Computed values

N on O's site with added H near the interface of amorphous Al2O3 on amorphous In3GaZn2O8, 0.1 Å into the amorphous In3GaZn2O8 from interface 1 by DFT-HSE06 (remark: one site in one model) → net spin polarization N↑ − N↓ in charge state +1 1 μ_B, maximum Hirshfeld spin moment on a single atom (N), charge state +1 0.76 μ_B
4H-SiC, C–Ti complex (C_Si–Ti_Si), 4H polytype, charge -1, spin 1/2, on the quasi-cubic site of Si and the quasi-cubic site of Si, about C1 symmetry, nucleus: Si with 4 C at 1.84 to 1.91 Å, 3.01 Å from the atom with the most spin by DD-PBE0 on HSE06 geometries → ∫(ρ↑ − ρ↓) dV over the atom's Voronoi cell 0.011 electrons
alpha-cristobalite SiO2 (101) surface carrying 4.9 × 10¹⁴ single silanols/cm², band of the Si-O stretch of OH bonded to Si (mixed with the motion of the slab's own bonds; bend of OH bonded to Si; the higher in wavenumber of 2 such; 2 modes per cell) at the reacting site after the step O-H* + SiMe3(OEt) → O-SiMe2(OEt)* + CH4, supercell cross-section 1.6 nm² by DFT-PBEsol (remark: the product may have lower forms) → ⟨d⟩ of the stretching bonds 1.625 Å
α-In2Se3-structured AlGaSeTe2 monolayer ordered Te-Al-Se-Ga-Te from its bottom face, the polar form is the one with its fourfold metal below, in a form with both metals fourfold, on its own relaxed lattice by r2SCAN+rVV10 (remark: not checked against measurements; the gap closes away from the polar form, so it's sensitive to the k-mesh; the polar form is unstable) → total energy referenced to the polar state -181.72 meV per 5-atom cell
hydroxylated (-111) surface of monoclinic HfO2 with 2.3 terminal and 2.3 bridging OH groups per nm², Hf atom (bonded to 12 C) of intact adsorbed HfCp2Me2, adsorbed at a surface density of 0.76 × 10¹⁴ per cm² by HSE06 ΔSCF on r2SCAN+rVV10 geometries (remark: its lab check passed, but had no case like this; its calibration, in a metal, may not carry over; less sure for a transition metal in a compound) → BE(Hf 4f7/2) relative to E_vac of the surface prior to adsorption (single-line experimental calibration) 20.85 eV
interstitial O near the interface of HfO2 on Si(001), 0.5 Å into the amorphous HfO2 from interface 1, the upper (001) face of Si against HfO2, bonded to 1 Hf + 2 Si at charge 0, bonded to 1 Hf + 1 Si at charge -2, Fermi level at the VBM of Si, against O2 molecules by DFT-r2SCAN (remark: one site in one model; includes a wider rearrangement of the stack; not converged with the cell's size; not checked against measurements) → E^f (q = -2) -1.82 eV
Ge, vanadium interstitial, at the measured lattice, charge +1, spin 2, about Td symmetry, nucleus: V with 10 Ge at 2.57 to 2.87 Å, part of the defect and with the most spin by PBEsol on HSE06 geometries (remark: transition-metal guests' couplings missed their lab check; not a gapped ground state in this method; the orbital term is left out, and may be large) → A_iso(⁵¹V) -41.9 MHz, vanadium-51 axial hyperfine parameter b (with A∥ = a + 2b) 0.00 MHz
the reaction Rh(EtCp)(chd)* + H* → Rh(chd)* + EtCpH* on Rh(111) precovered with 10.2 H per nm², 1.57 nm² cell, EtCpH: 1-ethylcyclopentadiene, chd: 1,3-cyclohexadiene by harmonic transition-state theory on optB88-vdW//rev-vdW-DF2 (remark: the same calculation in rev-vdW-DF2 missed its lab check on clean surfaces' barriers; the path may rise further; only an estimate, as no saddle converged; may be too fast, as any rise to the separated fragments isn't counted) → lg(kf/s⁻¹) at 200 °C, site-normalised, unit coverages 2.3, lg(kf/s⁻¹) at 300 °C, site-normalised, unit coverages 4.1, lg(kf/s⁻¹) at 400 °C, site-normalised, unit coverages 5.4
bare (110)-oriented GaSb substrate, etch step *SbH + HF(g) → F (on 1 Ga) + *SbH-H (HF splitting its H-F bond; once the site has reacted with 1 HF), supercell cross-section 1.58 nm² by transition-state theory on RPBE//r2SCAN+rVV10 (remark: not checked against measurements) → log₁₀[r(1 Torr, 25 °C)/s⁻¹] for reaction from the gas phase (r per free site) -5.3, log₁₀[r(1 Torr, 250 °C)/s⁻¹] for reaction from the gas phase (r per free site) -1.8, log₁₀[r(1 Torr, 600 °C)/s⁻¹] for reaction from the gas phase (r per free site) 0.2, log10 k (k in s⁻¹, reaction from the adsorbed state, 25 °C) 1.3, log10 k (k in s⁻¹, reaction from the adsorbed state, 250 °C) 6.4
reaction 3 Ni(iPr-amd)2(g) + AlCl3(g) + 3/2 H2(g) → Ni3Al(s) + 3 HiPr-amd(g) + 3 CH3CHCH2(g) + 3 CH3CCH(g) + 3 CH3CN(g) + 3 HCl(g) + 3 NH3(g), HiPr-amd: N,N'-diisopropylacetamidine, iPr-amd: N,N'-diisopropylacetamidinate by ωB97M(2) with measured sublimation enthalpies and rev-vdW-DF2's formation energy of the solid (remark: the same calculation in ωB97M-V missed its lab check) → reaction enthalpy ΔH at T = 298 K 8.71 eV
h-La2O3(0001), bare, etch step *La + *OH + HBr(g) → *La-Br + H2O(g) (HBr turning OH into H2O; once the site has reacted with 1 HBr), supercell cross-section 1.20 nm² by HSE06-D3(BJ)//r2SCAN+rVV10 → theoretical gap between the highest occupied and lowest unoccupied levels of the thin slab before reaction, including surface states 5.22 eV, E_HOMO − E_vac of the slab before reaction -6.82 eV, vacuum-aligned LUMO level of the starting slab -1.60 eV, theoretical E_LUMO − E_HOMO of the reacted thin slab (surface states counted, any gas product removed) 5.08 eV, highest occupied energy level of the slab relative to vacuum after the reaction step and removal of any gaseous product -7.09 eV, slab LUMO energy vs. vacuum after reaction, with any gas-phase product removed -2.02 eV
Al(CH3)3* + RuF5* → Al(CH3)3F* + RuF4* step on the (110) surface of RuAl with mixed Al/Ru termination by harmonic transition-state theory on r2SCAN+rVV10//rev-vdW-DF2 (remark: the same calculation in rev-vdW-DF2 missed its lab check on barriers; only an estimate, as no saddle converged; the slab's lower magnetic state isn't used) → lg(kf/s⁻¹) at 200 °C, site-normalised, unit coverages 3.5, lg(kf/s⁻¹) at 300 °C, site-normalised, unit coverages 4.9, lg(kf/s⁻¹) at 400 °C, site-normalised, unit coverages 5.9
amorphous In-Zn-O with In:Zn = 1:5, 9 O atoms (those within 4 Å of the defect) at an O vacancy holding one H (charge -1; as H on metal; the missing O was bonded to 4 Zn; nearest metals Zn at 1.9 Å, Zn at 1.9 Å, Zn at 2.0 Å, Zn at 2.5 Å and In at 3.0 Å) by DFT-r2SCAN (remark: not checked against measurements; a learned potential made the glass; it may ionize in a larger cell; metals trap two of the electrons, and in HSE06 such forms are almost never as stable as charge +1; without the cell's charged background, about 0.2 eV higher per unit of positive charge) → site-averaged initial-state O 1s CLBE shift relative to the same sites without the defect -0.03 eV
reaction Pt(CH3)3(Cp)* → Pt(cyclo[CCHCHCHCH])(CH3)3* + H* on Si-terminated PtSi(011) (axes b < a < c) precovered with 2.5 H per nm², cell cross-section 1.58 nm^2 by rev-vdW-DF2 → dTS(C-H), breaking bond 1.49 Å, absolute value of the transition-state imaginary frequency, frozen slab 1109 cm^-1, Bader charge on the adsorbate in the transition state (net) -0.28 e, change in forward activation energy on including zero-point energy -0.17 eV
hydroxylated anatase TiO2 (001) facet with 4.7 singly coordinated OH groups per nm², surface O atom (bonded to 2 Ti, and to Hf of the adsorbate; 1.0 Å below the adsorbate-free surface's top heavy atom; one of 2 alike) beside intact adsorbed Hf(NMe2)4, adsorbed at a surface density of 0.78 × 10¹⁴ per cm² by r2SCAN+rVV10 (remark: the real surface's full reconstruction is left out; at best metastable, as a reacted form is lower) → shortest O–Ti bond length 1.92 Å, longest O-Ti bond distance 1.98 Å, O–Hf(ads) bond length 2.22 Å
hydroxylated bixbyite In2O3(111), with 3.4 bridging OH per nm², reaction (O)2InMe* + H2O → (O)2In(OH)* + CH4 (co-reactant's ligand exchange; following O-H* + InMe3 → O-InMe2* + CH4 and then O-H* + O-InMe2* → (O)2InMe* + CH4; the grafted In is bonded to three O of the surface), 1.78 nm² cell by r2SCAN+rVV10 (remark: this method missed its lab check on barriers; the barrier may be largely the molecule's release from another site) → Ea from the adsorbed state 1.89 eV, transition-state energy relative to the separated reactants 0.90 eV, Ea,rev (from adsorbed products) 1.36 eV
W/o-Hf0.5Zr0.5O2/W stack in short circuit ((001)-oriented Pca2_1 film, (110)-oriented metal), 8 cation planes thick, ordered alloy, bcc W strained to fit the film, abrupt single-domain model, polarization counted from cubic fluorite, with Pt in place of the metal of the electrode's first plane at its top interface, polarized toward the top interface, at the interface that the polarization points away from by r2SCAN+rVV10 (remark: not checked against measurements; an electrode reconstructed) → density of atomic contacts across the interface between film-side Hf and electrode-side W 13.9 per nm², d_min(Hf_film–W_electrode) 2.97 Å, mean contact distance d(Hf_film–W_electrode) 3.50 Å
splitting of Al(CH3)2Cl* into Al(CH3)Cl* and CH3* on the aluminum-terminated (001) face of theta-CuAl2 after preadsorption of 8.2 chlorine atoms per square nanometer, cell cross-section 1.46 nm^2 by harmonic transition-state theory on r2SCAN+rVV10//rev-vdW-DF2 (remark: the same calculation in rev-vdW-DF2 missed its lab check on clean surfaces' barriers; the surface itself rearranges; the layer rearranges into a higher form than its reference, and a lower one may exist; only an estimate, as no saddle converged; may be too fast, as any rise to the separated fragments isn't counted) → log10 of the forward rate coefficient in s⁻¹ at 200 °C -9.6, log10 of the forward rate coefficient in s⁻¹ at 300 °C -6.3, log10 of the forward rate coefficient in s⁻¹ at 400 °C -4.0, log10 of the reactive sticking probability at 300 °C, assuming no blocking by the layer -19.7
amorphous Ga-Zn oxide (Ga:Zn = 2:1), Ga atom (bonded to 4 O at 1.81 to 1.96 Å) (the lower in coupling of 2 such), defect-free, quenched sample 4 by r2SCAN with semicore states (remark: such values missed their lab check; a learned potential made the glass) → ⁷¹Ga NMR quadrupolar coupling parameter C_Q 21.5 MHz
clean Sc2O3(111) surface of the bixbyite phase, ligand transfer O* + CCl4 → O-CCl3* + Cl*, which hands Cl to a top Sc atom (originally bonded to 5 O), 1.67 nm^2 surface supercell by rev-vdW-DF2//r2SCAN+rVV10 (remark: not checked against measurements) → pre-reaction adsorption energy, negative for a bound state -0.76 eV
amorphous In-Ga-O with In:Ga = 3:1, O atom (bonded to 4 In; 3.66 Å from the defect) at an O vacancy holding two H (charge +2; as one H on metal and a hydroxyl; the missing O was bonded to 4 In; nearest metals In at 2.2 Å, In at 2.2 Å, In at 2.2 Å, In at 2.7 Å and In at 3.8 Å) by HSE06 on r2SCAN geometries (remark: such values missed their lab check; a learned potential made the glass; the sign means little, as η is near 1) → oxygen-17 quadrupolar coupling C_Q 1.72 MHz
β-Si3N4(0001) slab terminated by 6.0 OH and 6.0 NH per square nanometer of surface, surface O atom (bonded to Si, and to B of the adsorbate; accepting 2 H bonds from N; 0.1 Å below the adsorbate-free surface's top heavy atom) beside intact adsorbed BCl3, adsorbed at a surface density of 0.67 × 10¹⁴ per cm² by r2SCAN+rVV10 (remark: the surface is metastable, as it has a lower form; a bond of the surface opens) → oxygen–silicon bond length 1.61 Å, O–B(ads) bond length 1.42 Å, shortest H···acceptor distance among hydrogen bonds accepted from N 1.74 Å
aqueous Si(OH)3-F + H2O reaction (Si-F cleavage), associative pathway in pure water, 4 extra explicit H2O by r2SCAN-D4/SMD//B3LYP-D4 (remark: this method missed its lab check) → maximum Gibbs energy rise from the reactants or any minimum to a later transition state at 25 °C 60.8 kJ/mol, log10(k_Eyring/s⁻¹) per bond at 25 °C in pure water 2.1
α-Al2O3 (R-3c), Hf on Al's site next to N on O's site, charge +1, spin 1/2, about C1 symmetry, nucleus: O with 3 Al at 1.85 to 2.02 Å and 1 Hf at 1.97 Å, 4.06 Å from the atom with the most spin by DFT-HSE06 → isotropic hyperfine parameter a for ¹⁷O -4.83 MHz, axial component of the ¹⁷O hyperfine tensor, (A∥ − A_iso)/2 -2.94 MHz, ¹⁷O quadrupolar coupling constant CQ 2.19 MHz, quadrupole asymmetry parameter 0.87, ∫(ρ↑ − ρ↓) dV over the atom's Voronoi cell 0.015 electrons, s contribution to the site's PAW-sphere spin magnetisation 0.001 electrons